First-principles data

Formula, Symmetry, System, Method, Remark, Result
ordered Cd0.5Hg0.5S0.25Se0.75, "R3m, no. 160", "neutral selenium on the sulfur site, 32-atom simulation cell, with respect to the elemental phases", DFT (LDA), doubtful: it includes the strain energy of another functional's geometry, energy of formation 0.1 eV
TiNi2CuAl2, Amm2, -, DFT-PBEsol, -, electronic DOS in a window of about ±0.4 eV centered on the Fermi energy 0.687 states/eV per atom
AuInSb, "F-43m, no. 216", "(110) facet, slab thickness = 4.7 Å", DFT (LDA), doubtful: it includes the strain energy of another functional's geometry, surface energy γ 0.6 J/m^2
V2Pd, "P4/nmm, no. 129", "(100) facet, slab thickness = 5.9 Å", DFT-r2SCAN, doubtful, calculated bandgap energy 0.0 eV